Calculated properties

At the DFT (LDA) level, chalcopyrite MgSiN2 (I-42d) shows a volume per atom of 10 Å³/atom.
According to DFT-PBE, rhombohedral MgSnN₂ (R3m) has a compression modulus of 114 GPa.
At the DFT-PBEsol level, a 2D form of InGaSe₂ (remark: doubtful) shows a VBM depth below vacuum of 5.8 eV.
According to DFT-PBE, TiTaMo6 (P4/mmm) (at 6 GPa) has a change in cell volume of -2.429 %.